DFT results

## PtMnSe2S2, two-dimensional crystal
LDA results
remark: doubtful: it includes the strain energy of another functional's geometry
mixing energy relative to isostructural MnPtS4 and MnPtSe4 sheets: 2.007 meV per atom